Simulation summary

When Pd(111) bonded to LaAlO₃(101̄4) is calculated with r2SCAN+rVV10 with HSE06 band edges, the n-SBH is 2.17 eV.

When NdS(100) deposited on α-W(110) is calculated with r2SCAN+rVV10, the work of interfacial separation is 1.85 J/m2, the d_min (film–substrate) is 2.93 Å and the work function difference (NdS minus W) is -2.45 eV.

When YMoN₃ [C2/c] is calculated with DFT-r2SCAN, the mean atomic volume is 15 A^3/atom.

When a TiC(100)/hexagonal CdSe(101̄0) Schottky contact is calculated with r2SCAN+rVV10 with HSE06 band edges (remark: this method failed a lab check: a barrier's change between two metals on one substrate), the n-SBH is 0.109 eV and the p-SBH is 1.35 eV.

We ran r2SCAN+rVV10 on ZrSi₂(021) deposited on La₂O₂S(0001) and found that its d_min (film–substrate) is 1.75 Å and its interface dipole barrier is 2.07 eV.

We ran DFT-r2SCAN on dihafnium sulfide [P6₃/mmc] and found that its r²SCAN adhesion energy per unit area on magnesium (0001) is 1.35 J/m2.

We ran r2SCAN+rVV10 with HSE06 band edges on a Ta₂O₅(110)/CaMg₂N₂(101̄1) junction and found that its band offset VBM(Ta₂O₅) − VBM(CaMg₂N₂) is -2.76 eV and its band offset CBM(Ta₂O₅) − CBM(CaMg₂N₂) is -1.38 eV.

When an InF₃(011̄2)/Ga₂AsP(100) [zincblende (110)] junction is calculated with r2SCAN+rVV10 with HSE06 band edges, the band offset VBM(InF₃) − VBM(Ga₂AsP) is -5.17 eV and the band offset CBM(InF₃) − CBM(Ga₂AsP) is -0.497 eV.